CaCo2As2 in I4/mmm; LDA (remark: doubtful: it includes the strain energy of another functional's geometry); formation energy: -0.7 eV/atom
In2GaP3 in P3m1; PBEsol; formation energy: -0.2 eV/atom